At the r2SCAN+rVV10 level, Zr4Pb2C3 (space group No. 164) shows a crystallographic density Dx of 8.75 g/cm³, a cohesive energy per atom of 6.68 eV atom⁻¹ and a density of states at the Fermi level of 0.274 per eV per atom.